Simulation summary

formula	space group	method	remark	E_f [eV/atom]
potassium scandium copper oxide (KScCuO3)	Imm2	DFT (LDA)	doubtful: it includes the strain energy of another functional's geometry	-2.11
Ga2AsSb	P3m1	PET-OMat-S+D3(BJ) (machine-learned potential)	-	-0.15
lithium niobium osmium oxide (Li2NbOsO6)	R3	DFT-PBE	-	-1.93
gallium aluminum nitride (GaAl3N4)	P-43m	DFT-PBE	-	-1.16